Calculated properties

amorphous phase of In-Ga-Zn-O with 2:1:1 cation stoichiometry, O atom (bonded to 3 In; 3.98 Å from the defect) at interstitial H (charge +1; as a hydroxyl; nearest metals In at 2.5 Å, In at 2.5 Å, Ga at 2.5 Å, Ga at 2.5 Å and In at 2.9 Å) by LAK on r2SCAN geometries (remark: such values missed their lab check; a learned potential made the glass; the sign means little, as η is near 1) => ¹⁷O C_Q -2.79 MHz
SiC in P63mc, C on Si's site at the C core of the basal 90° Shockley partial, 4H polytype, Burgers vector 1/3⟨1-100⟩, line along ⟨11-20⟩, glide plane (0001), core structure: glide set, with the single-period reconstruction, one defect per 12.3 Å of line by DFT-r2SCAN => d_NN(C), bulk, q = 0 1.67 angstrom, Löwdin charge of C in the bulk, charge state 0 0.11 e, V_rel in bulk (charge state 0) -9.8 Å³
PbF2(111) in the β phase, ligand transfer F* + SiHCl(CH3)2 → Cl* + SiHF(CH3)2, which hands Cl to a top Pb atom (originally bonded to 7 F), cell area 1.35 nm² by rev-vdW-DF2//r2SCAN+rVV10 (remark: not checked against measurements) => lowest bound-state energy found, referenced to the separated reactants -0.82 eV
HfZrO4 in Pc, Si on Hf's site next to a vacancy of O, on the O site with 2 Hf + 1 Zr neighbours at a mean 2.11 Å, net spin 1 μB at charge -1 and 0 μB at charge -2 by DFT-r2SCAN (remark: it has rearranged away from the named sites) => mass-weighted displacement ΔQ between charge states -1 and -2 3.15 amu^½ Å, max. atomic displacement, -1/-2 0.35 angstrom
(111)-oriented bixbyite Y2O3 with a clean surface, reaction Y* + In(CH3)3(g) → [1 In in Y's place]* + Y(CH3)3(g) at a top Y atom (originally bonded to 5 O), cell area 1.94 nm² by ωB97M-V//r2SCAN+rVV10 (remark: not checked against measurements) => ΔE of the conversion reaction 5.31 eV
amorphous In-Ga-Zn oxide (In:Ga:Zn = 1:4:1), O atom (neighbours Ga at 1.86 Å (which has 4 O), Ga at 1.94 Å (5 O), Zn at 2.05 Å (4 O), Zn at 2.17 Å (4 O); 2.48 Å from the defect) at an O vacancy holding one H (charge -1; as H on metal; the missing O was bonded to 3 Ga and 1 Zn; nearest metals Ga at 1.5 Å, Ga at 1.8 Å, Zn at 2.2 Å, Ga at 2.4 Å and Zn at 3.4 Å) by r2SCAN ΔSCF (remark: not checked against measurements; a learned potential made the glass; it may ionize in a larger cell; metals trap two of the electrons, and in HSE06 such forms are almost never as stable as charge +1; without the cell's charged background, about 0.2 eV higher per unit of positive charge) => E_B(O 1s) − ⟨E_B(O 1s, defect-free film)⟩ -0.15 eV
amorphous In-Zn mixed oxide with a molar In-to-Zn ratio of 1:1, O atom (bonded to 3 In and 1 Zn; 2.92 Å from the defect) at an O vacancy holding two H (charge +2; as one H on metal and a hydroxyl; the missing O was bonded to 2 In and 2 Zn; nearest metals Zn at 1.9 Å, In at 2.1 Å, Zn at 2.6 Å, In at 3.0 Å and In at 3.6 Å) by DFT-r2SCAN (remark: such values missed their lab check; a learned potential made the glass) => ¹⁷O C_Q -3.47 MHz, EFG tensor asymmetry 0.51
a-In-W-Zn-O (In:W:Zn = 3:1:2) containing an H_i defect, simulation cell of 155 atoms, sample ID 6 by DD-PBE0 + transition-state theory with r2SCAN prefactors (remark: a learned potential made the glass; the activation energy is too high, to judge by measurements on In-Ga-Zn oxides) => log10 of the defect diffusion coefficient in cm²/s for charge state +1 at 100 °C -17.1, log10 of the defect diffusion coefficient in cm²/s for charge state +1 at 200 °C -13.8, log10 of the defect diffusion coefficient in cm²/s for charge state +1 at 300 °C -11.6, log10 of the defect diffusion coefficient in cm²/s for charge state +1 at 400 °C -10.1
gaseous Co(Me-amd)(SiH3), Me-amd: N,N'-dimethylacetamidinate by ωB97M-V//ωB97X-D3(BJ) => multiplicity of the electronic ground state 4
amorphous In-Ga mixed oxide with a molar In-to-Ga ratio of 3:1, In atom (bonded to 5 O; 3.38 Å from the defect) at an O vacancy holding two H (charge 0; as two H on metals; the missing O was bonded to 4 In; nearest metals In at 2.2 Å, In at 2.2 Å, In at 2.2 Å, In at 2.4 Å and In at 3.7 Å) by HSE06 on r2SCAN geometries (remark: such values missed their lab check, which had only other elements; a learned potential made the glass) => ¹¹⁵In quadrupolar coupling constant C_Q 220 MHz
amorphous In-Ga mixed oxide with a molar In-to-Ga ratio of 1:2, O atom (bonded to 1 In and 1 Ga; to 1 In and 2 Ga without the defect; 3.61 Å from the defect) at an O vacancy (charge +2; the missing O was bonded to 1 In and 2 Ga; nearest metals Ga at 2.1 Å, Ga at 2.2 Å, In at 2.9 Å, In at 3.3 Å and Ga at 3.4 Å) by HSE06 on r2SCAN geometries (remark: such values missed their lab check; a learned potential made the glass) => ¹⁷O C_Q 5.10 MHz
rhombohedral AlLaO3, point defect Sc_Al, charge state 0 by DFT-r2SCAN (remark: such values missed their lab check, which had only other elements) => initial-state La 3d core-level binding-energy shift relative to the perfect crystal, averaged over 8 atoms 3.3 Å from the defect center 0.03 eV, initial-state Al 2p core-level binding-energy shift relative to the perfect crystal, averaged over 6 atoms 3.8 Å from the defect center -0.14 eV
amorphous In-Zn mixed oxide with a molar In-to-Zn ratio of 5:1, In atom (bonded to 5 O; 3.87 Å from the defect) at interstitial H (charge -1; as H on metal; nearest metals In at 1.8 Å, In at 1.9 Å, In at 2.1 Å, Zn at 3.1 Å and In at 3.4 Å) by LAK on r2SCAN geometries (remark: such values missed their lab check, which had only other elements; a learned potential made the glass; the structure isn't a minimum in HSE06; usually not the lowest form at this charge) => ¹¹⁵In quadrupolar coupling constant C_Q 312 MHz
polar orthorhombic (Pca21) ZrO2 with Sr on 6.25% of the cation sites and Nb on 12.5% of the cation sites, stress-free, one quasi-random Zr26Nb4Sr2O64 cell, single domain, axis 1 the long one and 3 along the polarization as counted from fluorite by DFT-r2SCAN (remark: not checked against measurements) => piezoelectric coefficient d33 -0.5 pm/V, piezoelectric coefficient d31 -9.2 pm/V, piezoelectric coefficient d32 -4.8 pm/V, piezoelectric coefficient d15 -4.3 pm/V, piezoelectric coefficient d24 14.9 pm/V, d33,f of a substrate-clamped film along the c axis -4.04 pm/V
bare Ag(111), ordered monolayer of the carboxylic acid C12H22O2 (R-COOH → RCOO* + ½ H2, R = undec-10-enyl), 3.97 molecules per nm², 2 per cell by optB88-vdW on rev-vdW-DF2 geometries (remark: this kind of calculation missed its lab check; such changes were mostly too negative; noisy by about 0.05 eV) => work function shift ΔΦ on coating 0.19 eV
oxygen vacancy near the GeO2/Ge(001) interface, 2.7 Å deep in the a-GeO2 layer measured from interface 1, bonded to 2 Ge by DFT-HSE06 (remark: one site in one model; one charge is only metastable; includes a wider rearrangement of the stack; the carrier is trapped on other atoms nearby; its rebonding leaves an atom further out short of a bond; a charge may be bound only by the small cell; this method missed its lab check; includes rebonding) => mass-weighted displacement ΔQ between charge states 0 and -1 26.7 amu^½ Å
α-cristobalite SiO2(101) slab bearing 4.9 single silanols (≡Si-OH) per square nanometer of surface, band of the C-C stretch of CH3 bonded to C (mixed with the C-C stretch of CH2 bonded to C and Si; one mode per cell) at the reacting site after the step O-H* + Si(nPr)Cl3 → O-Si(nPr)Cl2* + HCl, simulation cell of 1.6 nm² by DFT-PBEsol (remark: not checked against measurements; the product may have lower forms) => I_IR per cell (E ⊥ surface) 0.7 km/mol
Cu2Al3 in P-3m1 by RPBE on rescaled r2SCAN geometries (remark: not checked against measurements) => area-normalized bulk ballistic conductance G_bal/A along [2-1-10] at room temperature 0.608 ×10¹⁵ S/m²
Si-I, Al_Si–Zn_Si pair, net spin moment: 1 μB for charge 0, 0 μB for charge -1 by DFT-HSE06 (remark: such values missed their lab check) => emission bandwidth at 0 K for electron capture by a center of charge 0 0.11 eV, emission linewidth at 0 K for hole capture by the -1 charge state 0.05 eV
HfO2 in Pca21, C on O's site next to interstitial H, charge 0, spin 1/2, on the O site with 3 Hf at a mean 2.10 Å, about C1 symmetry, nucleus: Hf with 6 O at 2.05 to 2.27 Å and 1 C at 2.27 Å, 2.27 Å from the atom with the most spin by PBEsol on HSE06 geometries (remark: this charge is never the stable one; the electron may be partly the host's own) => net spin within the atom's Voronoi cell 0.034 electrons
tetragonal Ti-Al compound TiAl3 in I4/mmm, D0₂₂, [001] uniaxial-stress tension (transverse and shear stresses zero) by DFT-r2SCAN => true tensile stress σ at ε = 15% 23.1 GPa, true tensile stress σ at ε = 17.5% 24.9 GPa, true tensile stress σ at ε = 20% 26.2 GPa
oxygen in-diffusion at Ru(10-11), O coverage 10.6 nm⁻² (7 per cell), least strongly bound atom, lowest-energy subsurface site at depth ≤ 2.15 Å → lowest-energy site at depth 2.15–4.3 Å, others stay on the surface by BEEF-vdW + harmonic transition-state theory on rescaled rev-vdW-DF2 geometries and vibrations (remark: not checked against measurements; a host atom moved far off its site) => log10 of the rate coefficient in 1/s at 200 °C -8.5, log10 of the rate coefficient in 1/s at 300 °C -4.8, log10 of the rate coefficient in 1/s at 400 °C -2.2
amorphous phase of In-Ga-Zn-O with 3:1:1 cation stoichiometry, O atom (bonded to 2 In and 2 Zn at 1.94 to 2.32 Å), defect-free quenched configuration #5 by r2SCAN with semicore states (remark: such values missed their lab check; a learned potential made the glass) => ¹⁷O C_Q -1.77 MHz
gas-phase reaction MoH2(O)Cl2 + H2 → MoH3(O)Cl + HCl by ωB97X-D3(BJ) => bond length r(Mo–Cl) (reactant 1, reacting bond) 2.27 angstrom, Mayer bond order of the first reactant's reacting molybdenum–chlorine bond 1.02, Mo Hirshfeld charge (first reactant) 0.71 e, H-H bond length (reacting bond, second reactant) 0.76 angstrom, order of the reacting hydrogen-hydrogen bond in the second reactant from Mayer analysis 1.00
amorphous Al2SiO5, one Ne atom, at one cell's bottleneck, in a ring of 4 Al, 2 Si and 6 O atoms, centred 1.43 Å from the nearest atom of the undisturbed glass, closest contact Ne to O 2.23 Å by r2SCAN+rVV10 (remark: not checked against measurements; a learned potential made the glass) => E_a for permeation (highest transition state on the easiest route through the glass vs. the free gas) 1.86 eV, ZPVE contribution to the permeation energy barrier 0.04 eV
single Zr-for-Si substitution 0.6 Å under the mixed Co–Si termination of CoSi(100) by r2SCAN+rVV10 on rescaled rev-vdW-DF2 geometries (remark: the same calculation in rev-vdW-DF2 missed its lab check on pure metals; the slab may have a lower magnetic state) => segregation energy relative to the equivalent site 4.4 Å below the surface (negative if this site is favored) -1.31 eV
cubic Nb-Al compound Nb3Al in Pm-3n, freestanding 1.76 nm thick membrane with (100) surface orientation, made, thickness: 13 atomic layers, termination: Al/Nb on each face, T = 300 K, J ∥ more conductive in-plane <100> axis by PBEsol + non-self-consistent spin-orbit coupling on rescaled r2SCAN geometries (remark: not checked against measurements; functionals differ widely on its moments) => ballistic conductance normalised to width 10.1 G₀/nm, ballistic conductance normalised to cross-sectional area 0.451 ×10¹⁵ S/m², Sharvin conductance per unit area relative to the bulk value 0.499, σ/σ_bulk in the constant relaxation time approximation with τ = τ_bulk 0.307
trigonal Ni-Al compound Ni2Al3 in P-3m1, point defect Br_i, ground-state site, Br displaces host Ni from its site, 7-fold Al coordination, ejected Ni off the lattice, Br supplied by HBr, H2 released by DFT-r2SCAN (remark: not checked against measurements; the lowest interstitial has a host atom off its site, which may take a high barrier to reach) => energy of solution ΔE_sol (ZPE not included) 3.92 eV, zero-point-corrected energy of solution ΔE_sol 3.92 eV
interstitial H in amorphous Sn-Zn-O with an Sn/Zn atomic ratio of 2/1 by HSE06 (relaxed in HSE06) (remark: a learned potential made the glass; not checked against measurements; in r2SCAN it would probably ionise first at most sites; a larger cell would probably lower r2SCAN's barrier at some sites) => standard deviation among sites of the lowest barrier to a single H jump between cations, q = -1 0.30 eV
zincblende ZnS, point defect Te_S, Δμ_i = 0 for all elements, relative to the elemental phases by r2SCAN with HSE06 band edges (remark: not checked against measurements) => midgap formation energy 1.37 eV, favored charge state for the Fermi level at the gap center 0.00 e
an O vacancy with added 2 F near the interface of SiO2 on the polar faces of Al0.25Ga0.75N, 1.0 Å into the amorphous SiO2 from interface 1, the metal face, (0001), of Al0.25Ga0.75N against SiO2 by HISS (remark: one site in one model; one charge is only metastable; the same calculation in HSE06 missed its lab check) => (+1/0) charge transition level above the VBM of Al0.25Ga0.75N -0.33 eV
Ni(tmeda)Cl2 adsorbed on Al/Ni-terminated NiAl(110) precovered with 11.0 H per nm², 1.64 nm² cell, tmeda: tetramethylethylenediamine by RPBE//rev-vdW-DF2 (remark: the same calculation in rev-vdW-DF2 missed its lab check on clean surfaces; may be bound too weakly, as this method favours another spin) => adsorption energy (negative values indicate binding) -0.13 eV, adsorption energy difference from the bare surface (positive if weaker) -0.05 eV